First-principles data

BEEF-vdW run on TiV2Sb in P42/mmc finished: mean density of states in a window of roughly ±0.2 eV centred on EF = 1.439 states/eV per atom